formula & space group & case & method & remark & formation energy of the highest transition state for Ru migration, referenced to bulk Ru [eV] \\
\hline
hexagonal Ti & P6_3/mmc, #194 & interstitial ruthenium (Ru_i) diffusion & r2SCAN meta-GGA & not checked against measurements & 1.10 \\